DFT results

Compound & Space group & Case & Method & Remark & Result \\
\hline
a single Ir adatom on Au(111) & - & - & PBEsol & the same calculation in r2SCAN+rVV10 missed its lab check on metal adatoms; functionals disagree on its spin & adsorption energy relative to the free atom (negative = bound) -4.395 eV \\
ferroelectric orthorhombic HfO$_2$ & - & Sc$_\text{Hf}$ center, charge +1, spin 1, about C1 symmetry, nucleus: O with 3 Hf at 2.03 to 2.23 Å, 2.57 Å from the atom with the most spin & DD-PBE0 on HSE06 geometries & a lower, rearranged state exists; the electron may be partly the host's own & Fermi contact hyperfine coupling a$_{iso}$ of ¹⁷O -6.93 MHz; anisotropic part b of the ¹⁷O hyperfine interaction (A∥ = a$_{iso}$ + 2b) -8.55 MHz; electric quadrupole interaction constant eQV_zz/h of O-17 2.15 MHz; spin-up minus spin-down electron count in the atom's Voronoi cell 0.099 electrons \\
ZnTe:Br (F-43m, N_Br = 2.8×10²⁰ cm⁻³, 1.56% of Te sites) & - & periodic array of neutral dopants, at the undoped r2SCAN+rVV10 lattice, no spin-orbit coupling & r²SCAN & not checked against measurements & energy shift on doping of the lowest component of the split conduction band minimum -0.139 eV; spectral weight (split conduction band edge, lowest level) 76 %; ΔE$_C$ on doping, 2nd-lowest sublevel of the split edge 0.189 eV; spectral weight of the second-lowest sublevel of the split CBM 21 % \\
α-cristobalite SiO2(101) with 4.9 single silanols per nm² & - & W atom (in C5O5W; bonded to 5 C, and to O of the surface) of the adsorbed product of the step W(CO)6 → W(CO)5* + CO, coverage 0.61 per nm² & r²SCAN on r²SCAN+rVV10 geometries & the product may have lower forms & W Bader charge (ground state) 1.59 e; Bader charge of W with the core hole (hole charge included) 1.36 e; extra electrons in the adsorbate's Bader volumes with the core hole relative to the ground state (overestimate of charge transfer) 0.09 \\
substitutional defect Mg_S in an unsupported 2H-MoS$_2$ sheet one monolayer thick & - & - & rev-vdW-DF2 & a lower bound, as the guest's own compounds aren't counted; not checked against measurements & E$_f$(q = 0), Mo-rich, μ_Mg = μ(hcp Mg) 1.45 eV; E$_f$(q = 0), S-rich, μ_Mg = μ(hcp Mg) 2.78 eV \\
rhombohedral Bi$_2$Te$_3$ & No. 166 & Hf$_\text{Bi}$ center & r²SCAN+rVV10 & - & shortest Hf–Te separation, defect charge +1 2.91 Å; hafnium displacement from the lattice site in the +1 charge state 0.22 Å \\
Ru(0001) with hcp-site O at one-quarter-monolayer coverage in a (2×2) arrangement & - & band of the Si-O stretch of O bonded to three Ru and Si (mixed with the symmetric Ru-O stretch of O bonded to three Ru and Si; one mode per cell) at the reacting site after the step SiMe3(NMe2) → SiMe3* + NMe2*, 1.0 nm² cell & PBEsol & such values missed their lab check in r2SCAN+rVV10; the product may have lower forms & harm. freq. 781 cm⁻¹ \\
amorphous oxide of Ga and Zn in the atomic ratio 5:1 & - & Ga atom (bonded to 4 O at 1.80 to 1.89 Å) (the lower in coupling of 2 such), defect-free, quenched sample 4 & r²SCAN with semicore states & such values missed their lab check; a learned potential made the glass & gallium-71 quadrupolar coupling C_Q 14.9 MHz \\